First-principles data

Zn on Si's site near the interface of pseudomorphic Si0.75Ge0.25 on Si(001), 2.0 Å into the Si from interface 1, at a site bonded to 4 Si, Fermi level at the VBM of Si0.75Ge0.25, against hcp Zn and Si by DFT (r2SCAN) (remark: one site in one model; not checked against measurements) -> formation energy of the 0 charge state 1.95 eV, formation energy of the -1 charge state 1.91 eV, formation energy of the -2 charge state 2.14 eV